{"compound": "amorphous SiO2 with 4.1 F per nm²", "system": "etch step (*O)2SiF2 + HF(g) → (*O)SiF3 + *OH (HF breaking the Si-O back bond), at the Si that starts bonded to F at 1.56, F at 1.58, O at 1.60 and O at 1.61 Å, whose 1.61 Å bond breaks, 1.45 nm² cell", "method": "RPBE//r2SCAN+rVV10", "remark": "r2SCAN+rVV10 missed its lab check on barriers; one patch of a glass that a learned potential made; one site of one small amorphous model; the surface is metastable, as it has a lower form", "Ea (from the adsorbed state) [eV]": 0.87, "energy of the transition state with respect to the infinitely separated reactants [eV]": 1.08, "Ea (reverse) [eV]": 1.19, "effective activation energy Ea,eff (greatest rise from any state to any later state) [eV]": 1.08}
{"compound": "Si(100)-(2×1), with one F on each dimer atom", "system": "etch step (*Ge)2(*GeF)SiF + HF(g) → (*Ge)2SiF2 + *GeHF (HF breaking the Si-Ge dimer bond; Ge in place of three of the site's Si neighbours), 1.18 nm² cell", "method": "RPBE//r2SCAN+rVV10", "remark": "r2SCAN+rVV10 missed its lab check on barriers", "Ea from the adsorbed state [eV]": 1.32, "ETS − E_separated reactants [eV]": 1.28, "Eb,rev [eV]": 2.13}